{"formula": "Al2PSb", "sg": "R3m", "case": "at 2 GPa", "xc": "DFT-PBEsol", "atomic volume [Å³/atom]": 23.9}